Computed values

r2SCAN run on Fe₄CoPtNi₂ (No. 25) finished: a-axis lattice constant = 3.489 Å, lattice parameter b = 3.740 Å, c lattice constant = 7.362 Å
r2SCAN run on SnGeBi2Se5 (Cm), Cu substituting for Sn, 1 in 4 finished: a-axis lattice constant = 13.11 Å, lattice parameter b = 5.820 Å, c lattice constant = 9.340 Å, ⟨dNN⟩ (dopant site, 6-fold coordination) = 2.760 Å, volume change per atom = -3.134 %
r2SCAN run on TiIrCo4 (F-43m), Fe substituting for Co, 1 in 16 (remark: doubtful) finished: a-axis lattice constant = 6.631 Å, ⟨dNN⟩ (dopant site, 6-fold coordination) = 2.350 Å, volume change per atom = 0.310 %
r2SCAN run on Ti₇C₂N₅ (No. 12) finished: a-axis lattice constant = 10.00 Å, lattice parameter b = 3.016 Å, c lattice constant = 9.053 Å, cell angle beta (conventional cell) = 95.80 °
PBEsol run on La₂Fe₃ (No. 164) finished: a-axis lattice constant = 4.058 Å, c lattice constant = 7.834 Å, density = 6.618 g/cc, average nearest-neighbor distance = 2.438 Å, minimum nearest-neighbour distance = 2.369 Å
r2SCAN run on Y6SbP2Se3 (P-1), C substituting for P, 1 in 6 finished: a-axis lattice constant = 4.073 Å, lattice parameter b = 8.256 Å, c lattice constant = 9.170 Å, ⟨dNN⟩ (dopant site, 6-fold coordination) = 2.565 Å, volume change per atom = -1.159 %
r2SCAN run on MgCuVO4 (Cmcm), Hf substituting for V, 1 in 4 finished: a-axis lattice constant = 5.747 Å, lattice parameter b = 8.675 Å, c lattice constant = 6.383 Å, ⟨dNN⟩ (dopant site, 4-fold coordination) = 1.938 Å, volume change per atom = 3.645 %
r2SCAN run on Nb₂Rh₉Zn (No. 123) finished: a-axis lattice constant = 3.853 Å, c lattice constant = 11.49 Å
r2SCAN run on ZrPdSi (No. 62), Sc substituting for Zr, 1 in 8 finished: a-axis lattice constant = 6.632 Å, lattice parameter b = 3.900 Å, c lattice constant = 7.614 Å, ⟨dNN⟩ (dopant site, 15-fold coordination) = 3.064 Å, volume change per atom = -0.012 %
PBEsol run on Nb6CuP2 (P-62m) finished: a-axis lattice constant = 6.818 Å, c lattice constant = 3.497 Å, density = 8.055 g/cc, average nearest-neighbor distance = 2.569 Å, average distance from P to its 9 nearest neighbors = 2.651 Å
HSE06 run on silicon dioxide (No. 40) finished: a-axis lattice constant = 8.356 Å, lattice parameter b = 8.849 Å, c lattice constant = 5.040 Å
r2SCAN run on TaNb₂N₃ (No. 164), Bi substituting for Nb (site 1 of 2), 1 in 16 finished: a-axis lattice constant = 2.981 Å, c lattice constant = 16.90 Å, ⟨dNN⟩ (dopant site, 6-fold coordination) = 2.408 Å, volume change per atom = 1.856 %